Computed values

[DFT-r2SCAN] AuCa3 (space group Cmcm): (ρλ)_max (worst transport axis) = 22.7 ×10⁻¹⁶ Ω m²
[DFT-r2SCAN] LaPd10Pt2 (space group Fmmm): (ρλ)_max (worst transport axis) = 17.3 ×10⁻¹⁶ Ω m²
[DFT-r2SCAN] IrNi2Rh2 (space group R-3m): (ρλ)_max (worst transport axis) = 9.91 ×10⁻¹⁶ Ω m²
[DFT-r2SCAN] Cu3Pd2Zn (space group C2/m): (ρλ)_max (worst transport axis) = 15.0 ×10⁻¹⁶ Ω m²